compound & case & functional & remark & result \\
\hline
amorphous SiO2 with 4.1 OH/nm² & band of the antisymmetric Si-O stretch of OH bonded to Si (mixed with the bend of OH bonded to Si; one mode per cell) at the reacting site before the step O-H* + (O)2Hf(C5H5)(NMe2)* → (O)3Hf(C5H5)* + HNMe2 (earlier: HfCp(NMe2)3 binds at O-H and loses NMe2 as HNMe2, then the grafted group loses NMe2 as HNMe2 to another O-H), 1.5 nm² surface cell & rev-vdW-DF2 & such values missed their lab check in r2SCAN+rVV10; one small patch, and a learned potential made the glass & harmonic vibrational frequency 1020 cm^-1 \\
OH-terminated m-HfO2(-111) (terminal OH: 2.3 nm⁻², bridging OH: 2.3 nm⁻²) & surface Hf atom (bonded to 6 O, and to S of the adsorbate; 1.6 Å below the adsorbate-free surface's top heavy atom) beside intact adsorbed COS, 0.76 nm⁻² coverage & r²SCAN+rVV10 & at best metastable, as a reacted form is lower & d_min(Hf–O) 2.02 angstrom; distance from Hf to its farthest bonded O neighbor 2.35 angstrom; Hf(surface)-S(adsorbate) bond distance 2.78 angstrom \\